Computed values

HSE06 ΔSCF on r²SCAN+rVV10 geometries predicts that a Cl atom (bonded to Al of the surface) of reacted GeCl4 (split into Cl3Ge (on Al and O) and Cl (on Al)) on clean α-Al2O3(0001) (coverage 0.73 per nm²) (remark: not checked against measurements; other products may be lower) has a Cl 2p3/2 core-electron binding energy shift (ΔCEBE) relative to Cl bound to Ge in an isolated GeCl4 molecule of -3.71 eV.

rev-vdW-DF2//r²SCAN+rVV10 gives TaCl5(ads) on dehydrated amorphous SiO2, 1.4 free OH per 100 Å², strained Si exposed (coverage 0.69 per nm², intact) (remark: the same calculation in r2SCAN+rVV10 missed its lab check; one small patch, and a learned potential made the glass; the surface is metastable, as it has a lower form; at best metastable, as a reacted form is lower in r2SCAN+rVV10; a bond of the surface opens) an E_ads (negative for stable adsorption) of -0.87 eV.

r²SCAN predicts that an O atom (bonded to 2 In and 1 Ga; 2.69 Å from the defect) at an O vacancy holding one H (charge -1; as H on metal; the missing O was bonded to 2 In and 1 Ga; nearest metals Ga at 1.6 Å, In at 2.3 Å, Ga at 3.3 Å, In at 3.6 Å and In at 3.7 Å) in amorphous InGaZnO4 of low density (4.75 g/cm³) (remark: such values missed their lab check; a learned potential made the glass; metals trap two of the electrons, and in HSE06 such forms are almost never as stable as charge +1) has a ¹⁷O QCC (C_Q) of 5.58 MHz and a η_Q of 0.49.

r²SCAN + Boltzmann transport predicts that TaN/NiSi(010) interface with a thin melt-quenched TaN layer on MnP-type NiSi (layer of 44 atoms per nm², mean of 2 samples, 114 Å² surface cell) (remark: this method missed its lab check on pure metals; a learned potential made the layer) has a complement of the specularity parameter, 1 - p (0 for specular scattering) of 0.917, a direction-averaged (ρ − ρ_bulk)·d per surface of a thick film of 19.89 μΩ cm nm, a (ρ_film − ρ_0)·t/2 for a thick film with two identical surfaces, j ∥ [100] of 15.35 μΩ cm nm and a (ρ_film − ρ_0)·t/2 for a thick film with two identical surfaces, j ∥ [001] of 24.42 μΩ cm nm.

r²SCAN predicts that F on O's site in amorphous In-Ga-Zn oxide (In:Ga:Zn = 5:1:3) (at an O site originally bonded to In at 2.07 Å, Zn at 2.15 Å, In at 2.23 Å, In at 2.34 Å) (remark: a learned potential made the glass; not checked against measurements; one site in one model; may include the glass's own relaxation; in a larger cell the conduction band may take its electrons; includes a lasting rearrangement of the glass) has a transition level ε(+/−) measured down from the CBM of -1.16 eV.

transition-state theory on ωB97M(2)//PBE0-D3(BJ) with Lindemann falloff gives the gas-phase reaction Hdmap → CH3CHCHN(CH3)CH3 + H2O (Hdmap: 1-dimethylamino-2-propanol) (remark: the same calculation in ωB97M-V missed its lab check on main-group rates) a log10 of the rate constant in s⁻¹ at 300 °C in 100 Pa of N2 of -12.0.

CCSD(T)//ωB97X-D3(BJ) gives the process e⁻ + MgH(NH2) → MgH + NH2⁻ (dissociative attachment, gas phase) (remark: not checked against measurements) a 0 K thermochemical threshold energy of 2.94 eV.

ωB97M-V/SMD//B3LYP-D4 with no outer waters gives the aqueous conversion of [Sn(C6H5N3)(H2O)3]²⁺ (distorted seesaw, singlet, ligand bound by 1 ring N, protonated at ring N) to [Sn(C6H5N3)(H2O)2]²⁺ (trigonal pyramidal, singlet, ligand bound by 1 ring N, protonated at ring N) (balanced by liquid water; ligand, in any protonation state: benzotriazole) (remark: not checked against measurements) a standard Gibbs free energy change at 25 °C of 12.8 kJ/mol.

optB88-vdW//rev-vdW-DF2 predicts that the fragmentation of adsorbed CCCCC into CCC and C2 adspecies on Si-terminated TiSi2(111), Strukturbericht C54 (remark: not checked against measurements; the surface itself rearranges) has a reaction energy for separately adsorbed reactants and products of 0.50 eV.

B2GP-PLYP-D3(BJ)//ωB97X-D3(BJ) predicts that gaseous Co(NMe2)2 (name: bis(dimethylamido)cobalt) (remark: not checked against measurements; spin-contaminated) has an adiabatic electron affinity (AEA) of 1.00 eV.

PBE0-D3(BJ) on r²SCAN+rVV10 geometries predicts that one NH3 molecule in amorphous SiOCN (hydrogen content 11 at.%, cell composition Si40O40N18C10H14) (remark: not checked against measurements; the glass is a bond-switching model) has a median E_a for permeation (highest transition state on the easiest route through the glass vs. the free gas, n = 5 cells) of 0.37 eV and a median diffusion barrier over 5 cells (highest point on the lowest-barrier path through the glass, relative to the lowest-energy site) of 1.17 eV.

ωB97M-V//ωB97X-D3(BJ) predicts that the gas-phase ion-pair formation e⁻ + SiCl2(SMe) → SiCl(SMe)⁺ + Cl⁻ + e⁻ (remark: not checked against measurements) has a 0 K thermochemical threshold energy of 7.93 eV.